compound; system; functional; remark; result
Cu (111), bare; "reaction Hf(NMe2)4 → C8H23HfN4* + H* (by C-H scission; Hf(NMe2)4 = tetrakis(dimethylamido)hafnium) at a full inhibitor layer of benzotriazole (bound by benzotriazole → C6H4N3* + ½ H2; 4.7 per nm²), less one molecule per cell,, 1.48 nm² cell, gas at 10 Pa"; transition-state theory on optB88-vdW//r2SCAN+rVV10; "not checked against measurements; the inhibitors move aside, over an unknown barrier; with estimated vibrations"; "Arrhenius activation energy of the reaction from the adsorbed state (250 °C) 1.51 eV; log10 of the rate constant of the reaction from the adsorbed state in s⁻¹ (250 °C) -4.6; log10 of the reverse rate constant in s⁻¹ (250 °C) 1.6; log10 of the reaction probability per collision (250 °C) -16.2"
amorphous Si3N4 with surface densities of 4.3 NH2 and 4.3 NH per nm²; "reaction N-H* + MoO2Cl2 → N-MoO2Cl* + HCl at a full inhibitor layer of methanesulfonic acid (bound by MeSO3H + NH2* → CH3SO3* + NH3; 3.4 per nm²), less one molecule per cell,, 1.16 nm² cell, gas at 10 Pa"; transition-state theory on rev-vdW-DF2//r2SCAN+rVV10; "not checked against measurements; its edge-sharing tetrahedra may be unusually reactive; one patch of a glass that a learned potential made; the slab has a lower form; with estimated vibrations"; "Arrhenius activation energy of the reaction from the adsorbed state (400 °C) 1.53 eV; log10 of the rate constant of the reaction from the adsorbed state in s⁻¹ (400 °C) 1.7; log10 of the reverse rate constant in s⁻¹ (400 °C) 7.9; log10 of the reaction probability per collision (400 °C) -9.6"
bare amorphous HfO2; "reaction MoCl5 → MoCl4* + Cl* at a full inhibitor layer of butanethiol (bound by BuSH → C4H9S* + H*; 0.8 per nm²), 1.19 nm² cell, gas at 10 Pa"; transition-state theory on optB88-vdW//r2SCAN+rVV10; "not checked against measurements; from a constrained structure, not a true saddle; its electronic state is in doubt; one patch of a glass that a learned potential made; with estimated vibrations"; "Arrhenius activation energy of the reaction from the adsorbed state (400 °C) 0.72 eV; log10 of the rate constant of the reaction from the adsorbed state in s⁻¹ (400 °C) 7.8; log10 of the reverse rate constant in s⁻¹ (400 °C) 5.8; log10 of the forward rate per site in s⁻¹, ignoring the reverse reaction (400 °C) 4.1"
amorphous SiO2 surface with an OH density of 4.1 nm⁻²; "reaction [C5H13O2Si]* + Ru(dmbd)(CO)3 → [C5H13O2Si]Ru(dmbd)(CO)2* + CO (Ru(dmbd)(CO)3 = tricarbonyl(2,3-dimethylbutadiene)ruthenium) at a full inhibitor layer of trimethoxy(propyl)silane (bound by Si(nPr)(OMe)3 + H* → SiC5H13O2* + CH4O; 2.8 per nm²), 1.45 nm² cell, gas at 10 Pa"; transition-state theory on optB88-vdW//r2SCAN+rVV10; "not checked against measurements; one patch of a glass that a learned potential made; the slab has a lower form; with estimated vibrations"; "Arrhenius activation energy of the reaction from the adsorbed state (250 °C) 1.93 eV; log10 of the rate constant of the reaction from the adsorbed state in s⁻¹ (250 °C) -7.6; log10 of the reverse rate constant in s⁻¹ (250 °C) 10.5; log10 of the reaction probability per collision (250 °C) -19.6"
clean (100)-oriented TiN surface; "reaction MoCp2H2 → MoH2(C5H5)* + C5H5* (MoCp2H2 = bis(cyclopentadienyl)dihydridomolybdenum) at a full inhibitor layer of acetylacetone (enol) (bound by Hacac → C5H7O2* + ½ H2; 3.4 per nm²), 1.78 nm² cell, gas at 10 Pa"; transition-state theory on r2SCAN+rVV10; "not checked against measurements; a structure isn't fully relaxed; from a constrained structure, not a true saddle; with estimated vibrations"; "Arrhenius activation energy of the reaction from the adsorbed state (250 °C) 5.10 eV; log10 of the prefactor of the reaction from the adsorbed state in s⁻¹ (250 °C) 12.3; log10 of the rate constant of the reaction from the adsorbed state in s⁻¹ (250 °C) -36.8; log10 of the reaction probability per collision (250 °C) -49.5"
amorphous Al2O3 with 7.2 OH per nm²; "reaction [C2H5O]* + Mo(cht)(CO)3 → [C2H5O]Mo(cht)(CO)2* + CO (Mo(cht)(CO)3 = tricarbonyl(cycloheptatriene)molybdenum) at a full inhibitor layer of ethanol (bound by EtOH + OH* → C2H5O* + H2O; 5.4 per nm²), 1.11 nm² cell, gas at 10 Pa"; transition-state theory on optB88-vdW//r2SCAN+rVV10; "not checked against measurements; a spectator ligand has slipped on or left its metal; an unconfirmed saddle; one patch of a glass that a learned potential made; the slab has a lower form; with estimated vibrations"; "Arrhenius activation energy of the reaction from the adsorbed state (250 °C) 2.46 eV; log10 of the rate constant of the reaction from the adsorbed state in s⁻¹ (250 °C) -11.8; log10 of the reverse rate constant in s⁻¹ (250 °C) 7.3; log10 of the reaction probability per collision (250 °C) -22.6"
W (110), bare; "reaction MoOF4 → MoOF3* + F* at a full inhibitor layer of acetic acid (bound by AcOH → C2H3O2* + ½ H2; 7.4 per nm²), 1.48 nm² cell, gas at 10 Pa"; transition-state theory on rev-vdW-DF2//r2SCAN+rVV10; "not checked against measurements; an unconfirmed saddle; each molecule is taken to wait as the bound ion; its electronic state is in doubt; the adsorbed precursor is ionized, so this holds only at about one per cell; the inhibitors move aside, over an unknown barrier; the top may be a constrained point on the way into the layer; with estimated vibrations"; "Arrhenius activation energy of the reaction from the adsorbed state (400 °C) 2.38 eV; log10 of the rate constant of the reaction from the adsorbed state in s⁻¹ (400 °C) -7.1; log10 of the forward rate per site in s⁻¹, ignoring the reverse reaction (400 °C) -10.9"
Ru (0001), bare; "reaction HfCp(NMe2)3 → C11H22HfN3* + H* (by C-H scission; HfCp(NMe2)3 = (cyclopentadienyl)tris(dimethylamido)hafnium) at a full inhibitor layer of 1,2,4-triazole (bound by triazole → C2H3N3*; 3.8 per nm²), 1.57 nm² cell, gas at 10 Pa"; transition-state theory on r2SCAN+rVV10; "not checked against measurements; with estimated vibrations"; "Arrhenius activation energy of the reaction from the adsorbed state (250 °C) 0.87 eV; log10 of the prefactor of the reaction from the adsorbed state in s⁻¹ (250 °C) 8.4; log10 of the rate constant of the reaction from the adsorbed state in s⁻¹ (250 °C) -0.1; log10 of the reverse rate constant in s⁻¹ (250 °C) 11.0; log10 of the reaction probability per collision (250 °C) -10.8"
Mo (110), bare; "reaction [C6H5N]H* + GaMe3 → [C6H5N]GaMe2* + CH4 (GaMe3 = trimethylgallium) at a full inhibitor layer of aniline (bound by aniline → C6H6N* + ½ H2; 2.6 per nm²), 1.54 nm² cell, gas at 10 Pa"; transition-state theory on optB88-vdW//r2SCAN+rVV10; "not checked against measurements; with estimated vibrations"; "Arrhenius activation energy of the reaction from the adsorbed state (250 °C) 1.48 eV; log10 of the rate constant of the reaction from the adsorbed state in s⁻¹ (250 °C) -3.4; log10 of the reverse rate constant in s⁻¹ (250 °C) -3.3; log10 of the reaction probability per collision (250 °C) -13.3"